First-principles data

HSE06 run on MgBeSe2 [Cm, No. 8], (010) face, thickness t = 3.8 Å finished: surface energy = 0.32 J/m²
r²SCAN run on Hf3InP [Cmcm, No. 63] finished: density of states within about 0.4 eV of the Fermi level = 0.595 states/eV per atom
r2SCAN+SOC run on In2Ga2PSb3 [R-3m, No. 166], (11-20) face, thickness t = 9.9 Å finished: work function = 4.43 eV
r²SCAN run on Mg2C3 [Pnnm], Sb substituting for Mg, 1 in 12 finished: lattice constant a = 5.248 Å, lattice constant b = 6.704 Å, lattice constant c = 3.748 Å, change in volume per atom = 5.297 %
PBEsol run on Sc4Sb3Te [Cmmm, No. 65], Y_Sc defect (next to 5 Sb and 1 Te), 1 out of 16 finished: density of states within about 0.4 eV of the Fermi level = 0.342 states/eV per atom
rMS-RPBEl run on BaPd2P2 [Cmme, No. 67] finished: density of states within about 0.4 eV of the Fermi level = 0.520 states/eV per atom
AM05 run on Ba2SrNBi [P2/m, No. 10] finished: calculated gap between filled and empty levels = 0.000 eV
PBEsol run on Sr4Mg5La [P4/mmm, No. 123], (110) face, thickness t = 11.5 Å finished: surface energy = 0.60 J/m²